DFT results

BaGa in I4/mmm, neutral C interstitial, 64-atom cell, Ba-rich by MACE-MPA-0 (machine-learned potential) → E_form 1.44 eV
ZnAuYLa in P4mm, (110) surface plane, 5.1 Å film by SCAN+rVV10 → calculated band gap Eg 0.00 eV
A15 IrV₃, antimony replacing iridium (Sb_Ir), 1 in 8 by r²SCAN → density of states within about 0.4 eV of the Fermi energy 0.806 states/eV per atom
NaCuC2 in P4/mmm, (110) surface, 13.1 Å film by r2SCAN+rVV10 → conduction band minimum below the vacuum level 3.94 eV
MnCu₃La₂Ge₄ in P4̄m2, neutral manganese on the germanium site (Mn_Ge) (site 1 of 3), 30-atom cell, from the pure elements by r2SCAN+rVV10 → E_form 0.72 eV
V in Pm3̄n, neutral oxygen at an interstitial site (Oᵢ), 32-atom cell, from the pure elements by r²SCAN → E_form -4.00 eV
WCo₆Mn₆Ge₅ in P6̄2m, far pair by BEEF-vdW → density of states within about 0.4 eV of the Fermi energy 0.864 states/eV per atom, electron spin polarization in an energy window around EF -16.01 %, maximum local spin moment 2.347 μ_B
MnCrVSi in F4̄3m, (110) surface plane, 8.0 Å film by DFT-LDA (remark: doubtful: it includes the strain energy of another functional's geometry) → specific surface energy 3.21 J m⁻²